First-principles data

The neutral V_Ga defect in A15 GaMo3 in Pm-3n (32-atom cell) was studied in DFT (PBEsol), where its mean outward relaxation of the nearest neighbours around the defect equals -0.050 Å and its max. displacement of host atoms equals 0.051 Å.

ordered AgAsS1.5Se1.5 in Cm was studied in r2SCAN meta-GGA, where its calculated bandgap energy equals 0.00 eV.

The neutral V_Si defect (6-fold site) in platinum silicide (Pt2Si3) in P63/mmc (30-atom cell, Si-rich) was studied in r2SCAN+rVV10 (remark: doubtful: it includes the strain energy of another functional's geometry), where its defect formation energy equals 1.01 eV.

Within DFT (PBE), cobalt nickel oxide (CoNi3O6) in R3 is found to have a V/N of 9.1 Å³/atom.